Pt7Sn [Fm-3m], Pd substituting for Pt (next to 12 Pt), 1 in 28 by PET-OMat-S (machine-learned potential) => substitution energy -0.11 eV
beta-SeO2 [Pmc21], Fe substituting for Se (site 2 of 2), 1 in 8 by rVV10 => substitution energy -0.32 eV
ZrPtSe₂Te₂ [P3m1], Sb_Se (next to 3 Zr), 1/8 substitution by r2SCAN+D3(BJ) => substitution energy 1.97 eV
VIr₆Rh [P4/mmm], W_V, 1/4 substitution by DFT-PBEsol => substitution energy 0.60 eV
IrCoPt [I4mm], Mn_Ir, 1/18 substitution by SOGGA (remark: doubtful: it includes the strain energy of another functional's geometry) => substitution energy -0.25 eV
Zr₆NO [R3̄], As_N, 1/4 substitution by r2SCAN+SOC => substitution energy 2.97 eV
ZrTiTa₂N₄ [Pmm2], Mo_Ti, 1/4 substitution by DFT-HSE06 => substitution energy 2.78 eV
BaSiP2O8 [C2/m], S substituting for O (4-fold site), 1 in 24 by SevenNet-0 (machine-learned potential) => substitution energy 3.30 eV